| Formula | Space group | Functional | Result |
|---|---|---|---|
| HgBe4S2Te3 | R3m | r2SCAN meta-GGA | mean atomic volume 21 A^3/atom |
| Hf4S9TeZr | P3m1, No. 156 | r²SCAN+D3(BJ) | electronic density of states near the Fermi level (within about 0.4 eV) 0.178 states/eV per atom |